huntite-type terbium aluminium borate
functional: r2SCAN
remark: 4f moments left out
magnetic moment: 0.00 μB per atom